First-principles data

formula & symmetry & system & functional & remark & total spin-up minus spin-down population of the Hf atoms [electrons] & total spin-up minus spin-down population of the In atoms [electrons] & total spin-up minus spin-down population of the Li atoms [electrons] & total spin-up minus spin-down population of the O atoms [electrons] \\
\hline
monoclinic hafnium dioxide & P2$_1$/c, No. 14 & indium incorporated on the hafnium sublattice adjacent to lithium at an interstitial site, charge -1, spin 1/2, about C1 symmetry & DD-PBE0 on HSE06 geometries & this charge is never the stable one & 0.63 & 0.00 & 0.01 & 0.35 \\